First-principles data

Q: What does r2SCAN+rVV10 give for the (01-15) surface of Li₂Mg₃Si₂ (R3m)?
A: The surface energy is 0.92 J m-2.

Task: estimate the r²SCAN result for the (010) surface of neodymium arsenate (P2₁/c).
Answer: surface energy 0.69 J m-2

Q: What does r²SCAN give for the (010) surface of Ba₃CuGa₂ (C2/c)?
A: The surface energy is 0.38 J m-2.

Q: What does r²SCAN give for the (211) surface of L21 Au₂ZrIn?
A: The surface energy is 1.19 J m-2.

Q: What does r²SCAN give for the (201) surface of Zn₁₆Si₁₆Sb₃₁P (C2) (remark: may be polar)?
A: The surface energy is 0.70 J m-2.

Task: estimate the r²SCAN result for the (120) surface of magnesium orthovanadate (Cmce).
Answer: surface energy 1.13 J m-2

Task: estimate the r²SCAN result for the (111) surface of rubidium oxalate (Pbam).
Answer: surface energy 0.23 J m-2

Q: What does r²SCAN give for the (100) surface of Ba₇CaZn₁₆O₂₄ (Fmmm)?
A: The surface energy is 0.81 J m-2.

Q: What does r²SCAN give for the (110) surface of pyrochlore Y2Hf2O7 (Fd-3m)?
A: The surface energy is 1.45 J m-2.

Q: What does r²SCAN give for the (041) surface of ZrPdAl₂ (Cmcm)?
A: The surface energy is 1.80 J m-2.

Q: What does r²SCAN give for the (21-31) surface of Nb₃Mo₃Al₂ (R32)?
A: The surface energy is 2.53 J m-2.

Task: estimate the r²SCAN result for the (100) surface of La₈OsV₇O₃₂ (P1).
Answer: surface energy 0.56 J m-2

Task: estimate the r²SCAN result for the (10-13) surface of MnCoGe (P6₃mc).
Answer: surface energy 1.36 J m-2

Q: What does r²SCAN give for the (111) surface of Nb₃Sb₂Te₅ (I-43m) (remark: may be polar)?
A: The surface energy is 0.90 J m-2.

Q: What does r²SCAN give for the (010) surface of CdZn₄S₅ (Cmc2₁)?
A: The surface energy is 0.48 J m-2.

Q: What does r²SCAN give for the (10-10) surface of LaIr (P6₃/mmc)?
A: The surface energy is 1.00 J m-2.

Task: estimate the r²SCAN result for the (100) surface of half-Heusler MgCuSb (F-43m).
Answer: surface energy 0.89 J m-2

Task: estimate the r2SCAN+rVV10 result for the (001) surface of ZrGeO4 (I41/a).
Answer: surface energy 1.39 J m-2

Task: estimate the r²SCAN result for the (100) surface of LiMg₃Rh₂ (Fd-3m).
Answer: surface energy 1.27 J m-2

Task: estimate the r²SCAN result for the (110) surface of Cu4AgZn5 (P4/mmm).
Answer: surface energy 1.28 J m-2

Q: What does r²SCAN give for the (211) surface of tetragonal dimolybdenum boride?
A: The surface energy is 3.08 J m-2.

Task: estimate the r²SCAN result for the (100) surface of Ca₂Pt₄GaGe₃ (P-4m2).
Answer: surface energy 0.98 J m-2

Q: What does r²SCAN give for the (201) surface of LaSiO (P4/nmm) (remark: perhaps lowered by a distortion)?
A: The surface energy is 0.17 J m-2.

Task: estimate the r²SCAN result for the (001) surface of Y₅Au₂Si₂ (Cmce).
Answer: surface energy 1.23 J m-2